Compound; Symmetry; Theory; Calculated smallest valence-to-conduction band gap at the same k-point [eV]
monoclinic Bi4AsO4I; C2/m; HSE06+D3(BJ)-ATM; 0.907